{"compound": "HNMe2 adsorbed on fluorinated bixbyite In2O3(111), with 3.4 bridging F per nm²", "system": "adsorbed without dissociation, 0.56/nm²", "method": "r2SCAN+rVV10", "remark": "not checked against measurements", "E_slab+ads − E_slab − E_ads,free [eV]": -1.60}
{"compound": "Ga/1T-PtSe₂ monolayer with one upper-face Se monovacancy (one Ga atom, no substrate)", "method": "RPBE on r2SCAN+rVV10 geometries", "remark": "the same calculation in r2SCAN+rVV10 missed its lab check; may not be converged", "maximum binding energy over all sites, relative to the free atom (positive = bound) [eV]": 2.50, "ETS − E_free atom for penetration through the sheet [eV]": -1.17, "energy of the lowest-energy site referenced to the adatom on the pristine sheet [eV]": -1.30, "energy relative to an adatom on the pristine sheet at the transition state for passing through [eV]": 0.03}
{"compound": "elementary step CHCHCHCHCCHC* + O* → CCHCHCHCCHC* + OH* on Ru(101̄1)", "method": "RPBE//rev-vdW-DF2", "remark": "not checked against measurements", "surface reaction energy ΔE, each adsorbate in its own cell [eV]": -0.08}
{"compound": "tetragonal rutile tin dioxide", "system": "O interstitial, in the q = 0 charge state", "method": "r2SCAN", "net atomic charge from Bader analysis for one O atom 0.0 Å from the center of the defect [e]": -0.71, "net atomic charge from Bader analysis for one O atom 1.5 Å from the center of the defect [e]": -0.71, "net atomic charge from Bader analysis for one Sn atom 2.0 Å from the center of the defect [e]": 2.58, "net atomic charge from Bader analysis for one Sn atom 2.2 Å from the center of the defect [e]": 2.61, "net atomic charge from Bader analysis for one O atom 2.5 Å from the center of the defect [e]": -1.28, "net atomic charge from Bader analysis for one O atom 2.6 Å from the center of the defect [e]": -1.27}
{"compound": "initially bare RuAl(110), after adsorbing 1.0 Br per nm²", "system": "1.00 nm² cell", "method": "r2SCAN+rVV10", "remark": "r2SCAN+rVV10's magnetism here may be an artefact", "mean Bader charge before modification of surface Ru bonded to 1 Br of the added atoms [e]": -1.83, "mean Bader charge of surface Ru bonded to 1 added Br, after modification [e]": -1.59, "dbb(Ru–Al), mean over intact back bonds, before modification, surface Ru bonded to 1 added Br [Å]": 2.577, "mean d(Ru–Al) of intact back bonds, post-modification, surface Ru with 1 added Br [Å]": 2.609}
{"compound": "ZnO (zinc oxide)", "system": "pair made of O-site N and a vacancy on the Zn sublattice, charge 0, spin 1/2, about C1 symmetry, nucleus: Zn with 3 O at 1.96 to 2.02 Å and 1 N at 1.99 Å, 1.99 Å from the atom with the most spin", "method": "HSE06", "remark": "this charge is never the stable one; the isotropic part lacks core polarization", "a_iso(⁶⁷Zn) [MHz]": -11.5, "⁶⁷Zn anisotropic hyperfine constant b (A∥ = a + 2b) [MHz]": 1.98}
{"compound": "adsorbed B2 on Co/Si-terminated CoSi(100)", "method": "rev-vdW-DF2", "remark": "this method missed its lab check; the surface itself rearranges", "formation energy referenced to gas-phase BH₃ and H₂ [eV]": -1.68}
{"compound": "CHCHCCHCH adsorbed on Si-terminated PtSi(011) (axes b < a < c)", "method": "optB88-vdW//rev-vdW-DF2", "remark": "the same calculation in rev-vdW-DF2 missed its lab check", "formation energy referenced to gas-phase CH₄ and H₂ [eV]": 5.67}
{"compound": "amorphous indium gallium zinc oxide with an atomic ratio of In:Ga:Zn = 5:1:6", "system": "O atom (of a hydroxyl; neighbours In at 2.14 Å (which has 5 O), In at 2.20 Å (6 O), Zn at 2.47 Å (5 O); H at 0.994 Å; 0.99 Å from the defect) at interstitial H (charge +1; as a hydroxyl; nearest metals In at 2.5 Å, In at 2.7 Å, In at 2.7 Å, Zn at 2.8 Å and Zn at 3.0 Å), spectral broadening 1 eV, measured ZnO peak used as the energy calibration standard", "method": "LAK with a full core hole on r2SCAN geometries", "remark": "not checked against measurements; a learned potential made the glass", "O K-edge absorption intensity at the top of peak 1 of 4 (as a cross section) [Mb]": 0.89, "O K-edge absorption cross section at the 2nd of 4 peaks [Mb]": 0.60, "O K-edge NEXAFS cross section at the 3rd of 4 maxima [Mb]": 1.07, "photoabsorption cross-section σ at O K-edge peak 4 of 4 [Mb]": 1.20}
{"compound": "the aqueous cleavage of the Si-N bond of Si(NHSiH3)2(NH2)-NHSiH3 (a cluster model of silicon nitride) by OH⁻", "system": "3 further explicit waters, etchant at 1 mol/L, associative path", "method": "LC-ωPBE-D3(BJ)/SMD//B3LYP-D4", "remark": "this method missed its lab check; the change with temperature is unreliable; ωB97M-V's Si-N barriers are far below those from measured etch rates", "log10 of the reaction rate per bond in 1/s from the Eyring equation at 80 °C with 1 M etchant": 2.1}
{"compound": "otherwise clean GaN(10-10)", "system": "reaction CH3* + H* → CH4(g) (recombinative desorption) at two top atoms that surface each other across a trough (Ga-CH3 and N-H), 1.32 nm² cell", "method": "transition-state theory on RPBE//r2SCAN+rVV10", "remark": "r2SCAN+rVV10 missed its lab check on barriers", "log10[k(700 °C)/s⁻¹]": 5.9, "log10[k(900 °C)/s⁻¹]": 7.1, "log10[k(1100 °C)/s⁻¹]": 8.0}
{"compound": "gas-phase reaction TeCl(OMe) → TeCl + OMe", "method": "a collision-limit estimate on r2SCAN-D4//PBE0-D3(BJ)", "remark": "not checked against measurements; spin-orbit coupling is treated only roughly", "log10 k∞ (s⁻¹), upper bound, 200 °C": -4.8, "log10 k∞ (s⁻¹), upper bound, 300 °C": -1.0, "log10 k∞ (s⁻¹), upper bound, 400 °C": 1.8}
{"compound": "Si (silicon)", "space_group": "Fd3̄m", "system": "Al replacing Si at the 90° Lomer dislocation, Burgers vector 1/2⟨110⟩, line along ⟨110⟩, glide plane (001), core structure: 5/7 ring, one defect per 15.4 Å of line", "method": "r2SCAN", "remark": "this method missed its lab check; the crystal between the cell's cores is strongly sheared", "defect–dislocation binding energy at EF = EV + 0.21 eV, positive for attraction [eV]": 0.99, "defect–dislocation binding energy at EF = EV + 0.54 eV, positive for attraction [eV]": 0.99}
{"compound": "4H-SiC", "space_group": "P63mc", "system": "interstitial Ru, in the lowest form on its migration path", "method": "PBEsol", "remark": "a rival form or path lies close; not checked against measurements", "relaxation volume at charge +2, Fermi level at the top of the valence band [Å³]": 11.2, "relaxation volume in charge state +2 with the Fermi level at the conduction band minimum [Å³]": 11.6}
{"compound": "hydrogen interstitial defect in amorphous In-Ga-Zn oxide of metal composition In:Ga:Zn = 10:1:1", "system": "177-atom supercell, sample 4", "method": "r2SCAN + transition-state theory", "remark": "a learned potential made the glass; the activation energy is too high, to judge by measurements", "base-10 logarithm of the defect diffusivity in cm²/s at 100 °C in the +1 charge state": -20.2, "base-10 logarithm of the defect diffusivity in cm²/s at 200 °C in the +1 charge state": -16.4, "base-10 logarithm of the defect diffusivity in cm²/s at 300 °C in the +1 charge state": -13.9, "base-10 logarithm of the defect diffusivity in cm²/s at 400 °C in the +1 charge state": -12.1}
{"compound": "an O vacancy near the interface of amorphous SiO2 on amorphous InGaZnO4", "system": "5.6 Å into the amorphous SiO2 from interface 1, at a site bonded to 2 Si, Fermi level at the VBM of amorphous InGaZnO4, against O2 molecules", "method": "HISS", "remark": "one site in one model; not checked against measurements", "E_f (q = 0) [eV]": 5.96}
{"compound": "AlH2Cl adsorbed on Al-terminated θ-CuAl2(001)", "method": "rev-vdW-DF2", "remark": "this method missed its lab check on binding energies", "adsorption free energy in the harmonic approximation at 200 °C and 10 Pa [eV]": -0.48, "adsorption free energy in the harmonic approximation at 300 °C and 10 Pa [eV]": -0.23, "adsorption free energy in the harmonic approximation at 400 °C and 10 Pa [eV]": 0.03}
{"compound": "amorphous indium gallium oxide with an atomic In:Ga ratio of 1:5", "system": "In atom (neighbours O at 2.09, 2.10, 2.18, 2.26 and 2.28 Å; nearest metal Ga at 2.92 Å; 2.17 Å from the defect) at an O vacancy (charge +1; the missing O was bonded to 1 In and 2 Ga; nearest metals Ga at 1.9 Å, In at 2.2 Å, Ga at 2.4 Å, Ga at 3.4 Å and Ga at 3.7 Å)", "method": "LAK on r2SCAN geometries", "remark": "not checked against measurements; a learned potential made the glass; the isotropic part lacks core polarization; this form is never the stable one in HSE06", "¹¹⁵In isotropic hyperfine coupling constant [MHz]": 684, "A_min(¹¹⁵In) (hyperfine principal value of smallest magnitude) [MHz]": 654, "principal hyperfine parameter Aii of ¹¹⁵In (second largest in magnitude) [MHz]": 658, "¹¹⁵In HFCC (largest-magnitude principal component) [MHz]": 740}
{"compound": "aqueous species Zn(C₂H₅O₇P₂)(H₂O)₄⁻", "system": "octahedral, singlet, ligand bound by 2 phosphoryl O, protonated at alcohol O and phosphoryl O; ligand, in any protonation state: 1-hydroxyethane-1,1-diphosphonate", "method": "ωB97M-V/SMD//B3LYP-D4 with no outer waters", "lowest Wiberg bond order from Zn to the ligand's phosphoryl O": 0.12, "highest Wiberg bond order from Zn to the ligand's phosphoryl O": 0.14, "minimum Zn–water Wiberg bond order": 0.10, "largest Zn–water Wiberg bond order": 0.11}
{"compound": "amorphous indium gallium zinc oxide with an atomic ratio of In:Ga:Zn = 4:2:3", "system": "O atom (bonded to 4 In; 2.49 Å from the defect) at an O vacancy holding one H (charge -1; as H on metal; the missing O was bonded to 3 In; nearest metals In at 1.4 Å, In at 2.1 Å, In at 2.3 Å, Zn at 2.9 Å and Zn at 3.3 Å)", "method": "HSE06 on r2SCAN geometries", "remark": "such values missed their lab check; a learned potential made the glass; it may ionize in a larger cell; metals trap two of the electrons, and in HSE06 such forms are almost never as stable as charge +1", "C_Q(¹⁷O) [MHz]": 2.55}
{"compound": "missing O atom near the interface of amorphous Al₂O₃ with amorphous In₃GaZn₂O₈", "system": "6.7 Å into the amorphous In3GaZn2O8 from interface 2, total charge 0, reaction: the O vacancy + H2 → 2 H on its cations", "method": "r2SCAN", "remark": "one path at one site in one model; an end point may not be fully relaxed; more than one step, with one saddle converged; not checked against measurements", "Ea,rev [eV]": 0.74}
{"compound": "the gas-phase ion-pair formation e⁻ + NbF3Cl2 → NbF2Cl2⁺ + F⁻ + e⁻", "method": "r2SCAN-D4//ωB97X-D3(BJ)", "remark": "not checked against measurements", "Eth (thermochemical, 0 K) [eV]": 9.65}
{"compound": "freestanding (100)-oriented HfO₂ thin film 8 cation layers thick, cut from the ferroelectric orthorhombic Pca2_1 phase", "system": "c-axis polarization, 2 H₂O added to each side of the slab, in-plane cell area 25 Å²", "method": "r2SCAN+rVV10", "remark": "not checked against measurements", "average bond length of 2-fold coordinated surface O [Å]": 2.01, "mean Bader charge of 2-coordinate oxygen at the surface [e]": -1.26, "average bond length of 3-fold coordinated surface O [Å]": 2.12, "mean Bader charge of 3-coordinate oxygen at the surface [e]": -1.33, "average bond length d_avg between surface OH and its 2 coordinating cations [Å]": 2.19, "average Bader charge of surface OH bonded to 2 cations [e]": -0.70}
{"compound": "YAl₂", "space_group": "Fd3̄m", "system": "0.2 at% Al above stoichiometry", "method": "PBEsol + transition-state theory with r2SCAN vibrations", "remark": "the same calculation in r2SCAN missed its lab check on diffusion in compounds; a lower path may exist", "diffusion activation energy Q of Al for net transport, not tracer diffusion, at 300 °C [eV]": 2.85, "log₁₀ of the Al diffusivity for net mass transport (not the tracer diffusivity) in cm²/s at 100 °C": -37.2, "log₁₀ of the Al diffusivity for net mass transport (not the tracer diffusivity) in cm²/s at 300 °C": -26.1, "log₁₀ of the Al diffusivity for net mass transport (not the tracer diffusivity) in cm²/s at 400 °C": -22.2}
{"compound": "SiF overlayer on Mo(110)", "system": "A = 1.12 nm²", "method": "optB88-vdW//rev-vdW-DF2", "adsorbate formation energy, averaged over all adsorbates at 0.9/nm², with respect to HF(g), SiH₄(g) and H₂(g) [eV]": -2.61, "adsorbate formation energy, averaged over all adsorbates at 3.6/nm², with respect to HF(g), SiH₄(g) and H₂(g) [eV]": -2.68, "adsorbate formation energy, averaged over all adsorbates at 7.1/nm², with respect to HF(g), SiH₄(g) and H₂(g) [eV]": -2.64, "adsorbate formation energy, averaged over all adsorbates at 8.9/nm², with respect to HF(g), SiH₄(g) and H₂(g) [eV]": -2.48, "adsorbate formation energy, averaged over all adsorbates at 10.7/nm², with respect to HF(g), SiH₄(g) and H₂(g) [eV]": -2.35, "adsorbate formation energy, averaged over all adsorbates at 12.5/nm², with respect to HF(g), SiH₄(g) and H₂(g) [eV]": -2.12}
{"compound": "TiAl (titanium aluminide)", "space_group": "P4/mmm", "system": "coherent (111) twin boundary, 3% out-of-plane tensile strain, with work against the resulting constant stress counted in the energy", "method": "r2SCAN", "remark": "rough", "dilatation normal to the fault plane [Å]": 0.00}
{"compound": "adsorbed HfNF on Hf/N-terminated HfN(100)", "method": "rev-vdW-DF2", "shortest Hf-N distance (adsorbate Hf, surface N) [Å]": 2.10, "nearest-neighbour distance from adsorbate Hf to surface Hf [Å]": 2.99, "shortest F-Hf distance (adsorbate F, surface Hf) [Å]": 2.14, "shortest N-Hf distance (adsorbate N, surface Hf) [Å]": 1.95, "intramolecular Hf–F bond length of the adsorbed species [Å]": 2.20, "intramolecular Hf–N bond length of the adsorbed species [Å]": 1.92}
{"compound": "Cu substituting for one Mo atom at a depth of 4.1 Å in Si-terminated Mo₃Si(110)", "method": "r2SCAN+rVV10 on rescaled rev-vdW-DF2 geometries", "remark": "the same calculation in rev-vdW-DF2 missed its lab check on pure metals", "substitution energy E_sub (Cu on the Mo site, elemental solid reference states) [eV]": 1.85}
{"compound": "β-silicon nitride", "system": "N interstitial, q = -1, 3-fold coordinated N site, host N–Si bond lengths 1.73–1.74 Å", "method": "r2SCAN", "net atomic charge from Bader analysis for one N atom 2.5 Å from the center of the defect [e]": -2.29, "net atomic charge from Bader analysis for one Si atom 2.6 Å from the center of the defect [e]": 3.08, "mean Bader charge per atom for 3 N atoms lying 2.7 Å from the defect center [e]": -2.31, "net atomic charge from Bader analysis for one N atom 2.8 Å from the center of the defect [e]": -2.31, "net atomic charge from Bader analysis for one Si atom 2.9 Å from the center of the defect [e]": 3.08, "net atomic charge from Bader analysis for one N atom 3.0 Å from the center of the defect [e]": -2.30}
{"compound": "extra hydrogen atom in an interstitial position near the boundary between Al₂O₃ (amorphous) and In₂O₃(001) (bixbyite)", "system": "7.3 Å into the bixbyite In2O3 from interface 1, bonded to 1 O at charge +1, bonded to 2 In at charge -1", "method": "HSE06", "remark": "one site in one model; a metastable level; this method missed its lab check; includes rebonding", "vertical level above valence band of bixbyite In2O3 (charge 0 to -1) [eV]": 3.31, "reorganisation energy released in charge state -1 after vertical charge transition from 0 [eV]": 1.05, "vertical level above valence band of bixbyite In2O3 (charge -1 to 0) [eV]": 1.13, "reorganisation energy released in charge state 0 after vertical charge transition from -1 [eV]": 1.13, "configuration coordinate displacement ΔQ for the 0/-1 transition [amu^½ Å]": 4.0}
{"compound": "gas-phase reaction ZrCl(OMe)3 → Zr(OMe)3 + Cl", "method": "a collision-limit estimate on PBE0-D3(BJ)", "remark": "not checked against measurements", "log10 k∞ (s⁻¹), upper bound, 200 °C": -37.0, "log10 k∞ (s⁻¹), upper bound, 300 °C": -27.4, "log10 k∞ (s⁻¹), upper bound, 400 °C": -20.7}
{"compound": "am-Ga₂O₃", "system": "O atom (of a hydroxyl; neighbours Ga at 1.95 Å (which has 5 O), Ga at 1.96 Å (5 O); H at 0.975 Å; 0.98 Å from the defect) at interstitial H (charge +1; as a hydroxyl; nearest metals Ga at 2.3 Å, Ga at 2.4 Å, Ga at 2.5 Å, Ga at 2.7 Å and Ga at 3.1 Å), spectral broadening 1 eV, measured ZnO peak used as the energy calibration standard", "method": "r2SCAN with a full core hole", "remark": "not checked against measurements; a learned potential made the glass", "O K-edge absorption intensity at the top of peak 1 of 2 (as a cross section) [Mb]": 1.23, "O K-edge absorption cross section at the 2nd of 2 peaks [Mb]": 1.42}